Calculated properties

At the vdW-DF-C09 level, C12H10Br2ZnN2O4 [P-1] (remark: doubtful) shows a hole conductivity effective mass (directional harmonic mean) of 0.993 m_0.

At the TPSS level, Ga2Si2O7 [C2/m] shows a hole conductivity effective mass (directional harmonic mean) of 1.528 m_0.

According to PBEsol+D3(BJ), C6H2B2Cl2O4 [P-1] (1 GPa) (remark: doubtful) has a hole conductivity effective mass (directional harmonic mean) of 1.650 m_0.

At the vdW-DF-cx level, TiZr3S4Se4 [P3m1] (remark: doubtful: the gap is so narrow that the bands may be inverted) shows a hole conductivity effective mass (directional harmonic mean) of 0.257 m_0.